First-principles data

Within r²SCAN, Y3Ru2Cd [P4/mmm] (remark: doubtful: the average over energy may be far from the value at the Fermi level itself, and can even change the other way) is found to have an average DOS within approximately ±0.4 eV of the Fermi level of 0.564 states/eV per atom.

ordered Mo₀.₅W₀.₅Pt₂ [Pmmn, #59] (periodic 2/2 multilayer) was studied in WC, where its average DOS within approximately ±0.4 eV of the Fermi level equals 0.560 states/eV per atom.